Calculated properties

compound	space group	system	functional	remark	softest optical mode frequency at q = 0 (negative if unstable) [cm⁻¹]
tetragonal Al2 Co3 Mn2 Ni1	No. 115	-	PET-OMat-S (machine-learned potential)	-	144.0
tetragonal Ba1 O2 Pb1	No. 123	-	PBEsol	-	-245.2
Mg2Sn2SiO8	C2/m	-	MACE-MPA-0 (machine-learned potential)	-	-163.3
tetragonal Al3 As1 N2	No. 119	(001) plane strained biaxially by -1.5%	r2SCAN	-	144.6
orthorhombic In3 Rh1	No. 63	-	MACE-MPA-0 (machine-learned potential)	-	55.15
monoclinic Ag3 Ta5	No. 12	-	PET-OMat-S (machine-learned potential)	-	-27.17
ReCo3	P63/mmc	-	HSE06	doubtful	-370.6
monoclinic Au2 Cr1 Pd6	No. 12	-	MACE-MPA-0 (machine-learned potential)	-	61.28
rhombohedral S	R-3	at 0.5 GPa	LDA	-	144.6
tetragonal Bi1 Cu1 Sb1	No. 107	-	rVV10	-	20.76
rhombohedral Hg2 Mg5 S4 Se3	No. 160	-	PET-OMAD-S (machine-learned potential)	-	19.48
rhombohedral Co3 Fe3 Mn2	No. 166	-	PET-OMat-S (machine-learned potential)	-	62.48
tetragonal Ga1 Ni2 Ru1	No. 123	-	r2SCAN	doubtful	117.0
monoclinic As3 P2 Sb1 Sc3 Ti3	No. 8	-	PET-MAD-S 1.6 (machine-learned potential)	-	71.92
tetragonal Al1 Au1 Cd2 Te4	No. 121	-	r2SCAN	-	23.52
Ti5Ta	P-62m	-	HSE12s	-	84.03